optB88-vdW//rev-vdW-DF2 predicts that the reaction SiHN(CH3)2* → SiN(CH3)2* + H* on Sc/Si-terminated ScSi(010) (axes c < a < b) (remark: not checked against measurements) has a ΔE_r (each adsorbed species calculated separately) of -0.17 eV.
optB88-vdW//rev-vdW-DF2 predicts that the reaction Mo(PF3)* → Mo* + PF3* on Mo/Si-terminated tetragonal MoSi2(110) (remark: this method puts whole depositions too far uphill; a ligand is bound by another atom than usual) has a ΔE_r (each adsorbed species calculated separately) of 0.05 eV.
rev-vdW-DF2 gives H loss from adsorbed N2H4 to give NH2NH* and H* on Ir(111) after preadsorption of 1.9 C5H5 per nm² (1.61 nm² cell) (remark: not checked against measurements; the layer has a lower arrangement that the search missed) a ΔE_r (each adsorbed species calculated separately) of -0.22 eV.
r2SCAN+rVV10//rev-vdW-DF2 gives the N2H4* → NH2NH* + H* step on ruthenium(10-15) carrying 1.2 preadsorbed 1,3-cyclohexadiene (chd) molecules per nm² (1.69 nm² cell, chd: 1,3-cyclohexadiene) (remark: not checked against measurements) a ΔE_r (each adsorbed species calculated separately) of -0.91 eV.
r2SCAN+rVV10//rev-vdW-DF2 gives the decomposition of adsorbed Al(acac) to adsorbed Al and adsorbed acac on the (111) surface of platinum (acac: acetylacetonate) (remark: this method puts whole depositions too far uphill) a ΔE_r (each adsorbed species calculated separately) of 2.04 eV.
r2SCAN+rVV10 predicts that the reaction Si-N + HBr → Si-Br + H-N of one molecule with one Si-N bond in SiOCN glass (H atomic fraction 11%, model stoichiometry Si40O40N18C10H14) (mean over 3 typical bonds) (remark: this method missed its lab check on reaction energies; the glass is a bond-switching model; many such bonds gave no path; at some sites the attacked bond doesn't fully break) has a reaction energy relative to the gas-phase molecule and the pristine glass (negative = exothermic) of 0.77 eV.
rev-vdW-DF2//r2SCAN+rVV10 predicts that the ligand transfer F* + Ga(CH3)3 → CH3* + GaF(CH3)2, which hands CH3 to a top In atom (originally bonded to 6 F) on (01-12)-oriented InF3 surface (1.17 nm² cell) (remark: not checked against measurements) has an E_rxn, isolated reactants to isolated products of -0.01 eV, a final-state energy before desorption, relative to the separated reactants of -1.26 eV and a ΔE_des of the gaseous product of 1.25 eV.
rev-vdW-DF2//r2SCAN+rVV10 gives the ligand transfer O* + SOF2 → O-SOF* + F*, which hands F to a top Mg atom (originally bonded to 5 O) on MgO (100) surface, no adsorbates (1.41 nm² cell) (remark: not checked against measurements; a halogen has also taken the site of a surface O; its electronic state is in doubt; other bonds change too) a reaction energy referenced to the separated reactants of -1.07 eV.
rev-vdW-DF2 predicts that C2H6* → C2H5* + H* on Al/Cu-terminated θ-CuAl2(101) (remark: not checked against measurements) has a ΔE_r (each adsorbed species calculated separately) of 0.19 eV.
rev-vdW-DF2 predicts that the Hf–F bond cleavage HfF* → Hf* + F* on the Hf/N-terminated (100) face of HfN (remark: this method puts whole depositions too far uphill) has a ΔE_r (each adsorbed species calculated separately) of 0.57 eV.
r2SCAN+rVV10//rev-vdW-DF2 predicts that the elementary step CH3CNHCH3* → CH3CNHCH2* + H* at the Co/Si-terminated (110) surface of CoSi2 (remark: not checked against measurements) has a ΔE_r (each adsorbed species calculated separately) of -0.25 eV.
RPBE//rev-vdW-DF2 predicts that Mo(NH2)(PF3)3* → Mo(NH2)(PF3)2* + PF3* on the Mo/N-terminated β-Mo2N(001) surface (remark: this method puts whole depositions too far uphill) has a ΔE_r (each adsorbed species calculated separately) of 0.57 eV.
r2SCAN+rVV10//rev-vdW-DF2 gives the reaction WH2Cp2* + O* → WH2(Cp)* + cyclo[CH(O)CHCHCHCH]* on W(110) (remark: this method puts whole depositions too far uphill; an adsorbate's ring lies on the surface, and has nearly left its metal) a ΔE_r (each adsorbed species calculated separately) of 1.15 eV.
RPBE//r2SCAN+rVV10 gives the reaction O-Zr(NEtMe)3* → O-ZrH(NEtMe)2* + MeN=CHMe (β-hydride elimination; following O-H* + Zr(NEtMe)4 → O-Zr(NEtMe)3* + HNEtMe; the grafted Zr is bonded to one O and one OH of the surface) on α-cristobalite SiO2(101) with 4.9 single silanols per nm² (1.63 nm² cell) (remark: not checked against measurements) a reaction energy to the separated products of 1.25 eV, a ΔE_rxn to the separated products at the best site found of 0.95 eV, a ΔE_rxn to the adsorbed products, prior to product desorption of 0.99 eV and a volatile by-product desorption energy of 0.27 eV.
HSE06-D3(BJ)//r2SCAN+rVV10 gives the reaction O-H* + (O)2Ta(NtBu)(NEt2)* → (O)3Ta(NtBu)* + HNEt2 (later ligand exchange; following O-H* + Ta(NtBu)(NEt2)3 → O-Ta(NtBu)(NEt2)2* + HNEt2 and then O-H* + O-Ta(NtBu)(NEt2)2* → (O)2Ta(NtBu)(NEt2)* + HNEt2; the grafted Ta is bonded to two O and one OH of the surface) on hydroxylated α-phase Al2O3(0001) at 15.3 bridging OH per nm² (1.37 nm² cell) (remark: not checked against measurements) a reaction energy to the separated products of 0.55 eV, a ΔE_rxn to the adsorbed products, prior to product desorption of -0.45 eV and a volatile by-product desorption energy of 0.99 eV.
HSE06-D3(BJ)//r2SCAN+rVV10 gives the reaction O-H* + MgCp2 → O-Mg(C5H5)* + CpH (first ligand exchange) on anatase TiO2(001) surface hydroxylated with 4.7 singly coordinated (terminal) OH per nm² (1.28 nm² cell) (remark: not checked against measurements) an energy of reaction between isolated reactants and isolated products of -0.76 eV, a reaction energy at the most stable site found, from separated reactants to separated products of -1.23 eV, a product-complex energy relative to the separated reactants (products adsorbed, not yet desorbed) of -1.17 eV and an energy of desorption of the gaseous product of 0.41 eV.
rev-vdW-DF2 gives H transfer from adsorbed CH3CH(CH3)NCCH2 to the Ni/Si-terminated NiSi(010) surface (unit cell with b < a < c) to give CH3C(CH3)NCCH2* and H* (remark: not checked against measurements) a ΔE_r (each adsorbed species calculated separately) of 0.15 eV.
rev-vdW-DF2 gives the cleavage of Al(C2H5)2I* into Al(C2H5)2* and I* on Al/Cu-terminated η2-CuAl(001) (setting with b shortest and a longest) (remark: this method puts whole depositions too far uphill) a ΔE_r (each adsorbed species calculated separately) of 0.04 eV.
rev-vdW-DF2//r2SCAN+rVV10 predicts that the etch step (*N)2(*NH)Hf(NH2) + HF(g) → (*N)2(*NH)HfF + NH3(g) (HF replacing NH2; Hf in place of the reacting Si atom; the site also has a dative bond to *NH) on β-Si3N4(0001) with 6.0 NH2 and 6.0 NH per nm² (1.50 nm² cell) (remark: not checked against measurements) has an E(separated products) − E(separated reactants) of -1.34 eV, an adsorbed product complex energy with respect to the isolated reactants of -1.76 eV and a desorption energy E_des of the volatile product of 0.41 eV.
rev-vdW-DF2//r2SCAN+rVV10 predicts that the reaction GaCl3(g) → GaCl2* + Cl* (dissociative adsorption; GaCl2 goes to the N rest atom and Cl to the Al adatom) at an adatom and the nearest rest atom (bare Al and bare N) on Al-adatom-stabilized clean AlN(000-1)-(2×2) surface (1.00 nm² cell) (remark: not checked against measurements; other bonds change too) has an energy of reaction, from isolated reactants to product of -4.53 eV.
RPBE//r2SCAN+rVV10 predicts that the reaction SiH3(NiPr2) → SiH3* + NiPr2* (dissociative adsorption) on uncovered (10-10) face of ZnO in the wurtzite structure (1.34 nm² cell) (remark: not checked against measurements; charge probably enters the slab's conduction band, so it's sensitive to the k-mesh and method; other bonds change too; the path was followed in a higher electronic state) has an energy of reaction, from isolated reactants to product of 0.42 eV.
rev-vdW-DF2//r2SCAN+rVV10 predicts that the etch step (*Si)2(*SiH)SiH + F2(g) → (*Si)2SiHF + *SiHF (F2 breaking the Si-Si dimer bond; biaxially strained by +2%) on (100) silicon with a 2×1 dimer reconstruction and every dimer atom singly H-terminated (1.23 nm² cell) (remark: not checked against measurements) has a ΔE_rxn from isolated reactants to product of -7.52 eV and an E(product) − E(separated reactants) at the best site found of -7.61 eV.
r2SCAN+rVV10 predicts that the reaction H* + H* → H2(g) (recombinative desorption) at two bonded surface atoms (Ga-H and N-H) on otherwise adsorbate-free GaAs(110) surface (1.35 nm² cell) (remark: not checked against measurements) has a reaction energy to the separated products of 1.18 eV, a surface reaction energy excluding product desorption of 1.10 eV and an energy of desorption of the gaseous product of 0.09 eV.
r2SCAN+rVV10//rev-vdW-DF2 gives the surface step SiH3OC(CF3)(CHC(CF3)(O))* → SiH2OC(CF3)(CHC(CF3)(O))* + H* on the Rh(100) surface (remark: not checked against measurements) a ΔE_r (each adsorbed species calculated separately) of -1.30 eV.
optB88-vdW//rev-vdW-DF2 predicts that the reaction H2* → 2 H* on Si-terminated IrSi(011) (axes b < a < c) precovered with 7.6 Si per nm² (1.57 nm² cell) (remark: not checked against measurements) has a ΔE_r (each adsorbed species calculated separately) of -0.97 eV.
HSE06-D3(BJ)//r2SCAN+rVV10 with a CCSD(T) cluster correction predicts that the reaction SiH3* → SiH2* + H* (decomposition of an adsorbed fragment; the group's H moves to a surface C atom that is bonded to its site) at two bonded surface atoms (C-SiH3 and bare C) on diamond(110) that is otherwise H-covered (1.07 nm² cell) (remark: not checked against measurements; the reference surface relaxed to a lower form) has an energy of reaction of -0.22 eV.
rev-vdW-DF2 gives the reaction Al(CH3)3* → Al(CH3)2* + CH3* on Al/Co-terminated CoAl(110) precovered with 14.3 Al per nm² (0.91 nm² cell) (remark: this method puts whole depositions too far uphill; an adsorbed state may be short-lived; it may split as it lands) a ΔE_r (each adsorbed species calculated separately) of -0.30 eV.
r2SCAN on r2SCAN+rVV10 geometries predicts that the reaction Si-O + H2S → Si-SH + H-O of one molecule with one Si-O bond in FSG (SiOF) with 7 at.% F (modeled as Si36F8O68) (mean over 3 typical bonds) (remark: the same calculation in r2SCAN+rVV10 missed its lab check on reaction energies; the glass is a bond-switching model; at some sites the attacked bond doesn't fully break) has a reaction energy relative to the gas-phase molecule and the pristine glass (negative = exothermic) of 1.56 eV.
HSE06-D3(BJ)//r2SCAN+rVV10 gives the etch step (*Ge)(*Si)GeH2 + H(g) → (*Si)GeH3 + *Ge• (H• breaking the Ge-Ge back bond; once the site has reacted with 1 H2) on H-covered Si0.5Ge0.5(100) surface (2×1, 1 H on each dimer atom) (at a site with one Ge that starts bonded to H at 1.53, H at 1.54, Si at 2.39 and Ge at 2.43 Å, whose 2.43 Å bond breaks, 1.22 nm² cell) (remark: not checked against measurements; one random arrangement of the alloy) a ΔE_rxn from isolated reactants to product of -0.94 eV.
PBE0-D3(BJ) on r2SCAN+rVV10 geometries gives the reaction Nb-O + HF → Nb-F + H-O of one molecule with one Nb-O bond in amorphous Nb2O5 network (at one 1.9 Å bond picked as typical, with the attacked Nb bonded to 6 O, and the leaving O to 3 Nb at angles of 106° and 131° to the bond) (remark: the same calculation in r2SCAN+rVV10 missed its lab check on reaction energies; a learned potential made the glass; the search is unsure in glasses with a metal; the attacked bond doesn't fully break) a reaction energy relative to the gas-phase molecule and the pristine glass (negative = exothermic) of 0.21 eV.
r2SCAN+rVV10//rev-vdW-DF2 predicts that dissociation of adsorbed MoO2I into MoO2* and I* on Si-terminated Mo5Si3(110) (remark: this method puts whole depositions too far uphill) has a ΔE_r (each adsorbed species calculated separately) of 0.18 eV.
r2SCAN+rVV10 predicts that the reaction SiH2Cl* → SiH2* + Cl* (decomposition of an adsorbed fragment; the group's Cl moves to a surface Ge atom that is three or more bonds from its site, and its Si atom bonds to a surface Ge atom that is two bonds from its site) at the two atoms of one dimer (Ge-SiH2Cl and Ge-Cl) on otherwise bare Ge(001)-(2×1) strained −1.5% in plane (2.48 nm² cell) (remark: not checked against measurements; the reference surface relaxed to a lower form) has a best-site reaction energy to the product, among the sites sampled of -0.02 eV.